## WCrO6 (space group P4/mmm, tetragonal), P = 3 GPa
PET-MAD-S 1.6 (machine-learned potential) results
average volume per atom: 12.6 Å3/atom

## GaTaAs2Cl2 (space group Pm, monoclinic), P = 1 GPa
PBE+D3(BJ) results
average volume per atom: 20.8 Å3/atom